Crystal; Symmetry; Functional; Reflectance (λ = 450 nm) [%]; Reflectance (λ = 550 nm) [%]; Reflectance (λ = 633 nm) [%]; Reflectance (λ = 650 nm) [%]
tetragonal Sc4HfAl3; P4/mmm; DFT (r2SCAN); 52; 53; 59; 59
orthorhombic BaNiZn3; Cmcm; DFT (r2SCAN); 55; 54; 59; 60
cubic CaYB12; Fm-3m; DFT (r2SCAN); 28; 21; 13; 12
La6As5Te; C2/m; r²SCAN+rVV10; 32; 32; 34; 35
GeIrO4; Cmmm; DFT (r2SCAN); 21; 16; 11; 11
La2PdSi3; Imm2; DFT (r2SCAN); 45; 49; 48; 48
orthorhombic LaAg3Al2; Cmcm; DFT (r2SCAN); 50; 53; 56; 56
tetragonal NiPtCu6; P4/mmm; DFT (r2SCAN); 60; 61; 65; 66